Compound  Symmetry  Method  Remark  Result
CoMoSe4  P2/c  PBEsol+DMFT  -  max. long-lived d moment (PM state) 0.129 Bohr magnetons; maximum instantaneous local moment of a d shell 1.784 Bohr magnetons; mass enhancement m*/m 1.162
Ni<sub>2</sub>Nb<sub>2</sub>Si<sub>3</sub>Ge  P4mm  WC  -  electronic density of states near the Fermi level (within about 0.2 eV) 0.648 states/eV per atom
Pb2CdSnSe4  Cmmm  PBEsol  without LO-TO splitting  highest phonon wavenumber at q = 0 (without LO–TO splitting) 160 cm^-1
SnPt2O6  C2/m  r2SCAN  doubtful: it includes the strain energy of another functional's geometry  formation energy from the elements -0.97 eV/atom